First-principles data

gaseous TaOCl⁻, doublet, anion of: chlorooxotantalum | ωB97M-V//ωB97X-D3(BJ) | electronic energy of the S = 3/2 state relative to the S = 1/2 state 0.43 eV
gallium nitride, Ag-on-Ga substitution, total spin moment of 3 μB in the +1 charge state and 2 μB in the 0 charge state | HISS (remark: such barriers missed their lab check, and real ones can be far lower) | classical h⁺ capture barrier (CCD curve crossing, q_initial = 0) 0.22 eV | Marcus barrier for hole capture in charge state 0 0.19 eV